Calculated properties

At the r2SCAN level, Ir diffusion via vacancies in titanium(IV) carbide (space group Fm-3m) (substitutional on the C site, paired with V_C) shows a Bader charge of Ir in the lowest-energy configuration of -1.31 e, a μ(Ir) in the lowest-energy state of 0 μB, a ΔV_rel (ground state) of 17.5 Å³, a closest Ir-Ti contact in the lowest-energy structure of 2.23 Å and a closest Ir-C contact in the lowest-energy structure of 2.35 Å.

At the ωB97M-V/SMD//B3LYP-D4 level, the intermediate in the aqueous cleavage of the Si-N bond of Si(OPO(OH)2)(OH)2-NHSiH3 (a cluster model of nitride in phosphoric acid) by water (helped by NH3) (3 further explicit waters, etchant at 1 mol/L, associative path; at this point: adduct) shows a Si-N Wiberg bond order (bond to the leaving group) of 0.39, an IAO-derived charge of the silicon center of 1.84 e and a net atomic charge of the leaving N from IAO population analysis of -0.94 e.

At the HSE06 ΔSCF on r²SCAN+rVV10 geometries level, an N atom (bonded to H, C and Si, and to Al of the surface; one of 2 alike) of intact adsorbed SiH2(NHtBu)2 on clean (0001) face of Al2O3 in the alpha phase (θ = 0.73 nm⁻²) (remark: not checked against measurements; partly dissociated, with a bond stretched by over 18%; a bond of the surface opens) shows a core-level N 1s binding-energy shift (relative to N bonded to H, C and Si in gaseous SiH2(NHtBu)2) of -0.08 eV.

According to HSE06 at r²SCAN's lattice, interstitial C paired with a vanadium atom occupying a Si lattice site in 4H-carborundum (4H structure, net charge 0, Cs-symmetric geometry) has a bond length r(C–C) in the defect center of 1.342 Å.

At the r²SCAN on HSE06 geometries level, a C atom occupying a B lattice site paired with a Be atom occupying a B lattice site (CB–BeB) in h-boron nitride (space group P6_3/mmc) (at the measured lattice, charge -1, spin 1/2, about Cs symmetry, nucleus: B with 3 N at 1.40 to 1.48 Å, 2.54 Å from the atom with the most spin) shows a ¹¹B nuclear quadrupole coupling eQV_zz/h of 3.38 MHz and a net spin within the atom's Voronoi cell of 0.042 electrons.

According to rev-vdW-DF2, solid Gd(C11H21Si2)3 (C11H21Si2 has SMILES C[Si](C)(C)c1cc[c-]([Si](C)(C)C)c1) (molecular crystal, space group P21/c, 4 formula units per primitive cell, hypothetical packing copied from the Y analogue) has a d_avg(Gd–C) of 2.723 Å, a smallest intermolecular C–H separation of 2.69 Å, a shortest intermolecular hydrogen–hydrogen contact distance of 2.26 Å and a shortest intermolecular carbon–carbon contact distance of 3.48 Å.

At the LC-ωPBE-D3(BJ)/SMD//B3LYP-D4 level, Si-O bond scission in SiF3-OGa(OH)2(H2O) (Ga silicate cluster model) by aqueous F⁻ (associative attack at 1 molar etchant, with 3 more water molecules included explicitly) (remark: this method missed its lab check; the change with temperature is unreliable; the metal has fewer neighbors than in many solids, so may react far more easily than its film; the metal may hold too few waters; forms with a further bridge, which can be much lower, were left out) shows a log10 of the per-bond transition state theory rate in s⁻¹ at 80 °C in 1 M etchant of 8.1.

At the PBEsol on r²SCAN geometries level, a Pt atom occupying a Hf lattice site (PtHf) in hafnium diboride (space group P6/mmm) (chemical-potential range limited by precipitation of the pure elements or by vacancies forming spontaneously, without other compounds as competing phases) (remark: not checked against measurements; may not be converged with the cell's size) shows a Pt impurity formation energy in the Hf-rich limit, referenced to bulk Pt of 5.76 eV and a Pt impurity formation energy in the B-rich limit, referenced to bulk Pt of 2.52 eV.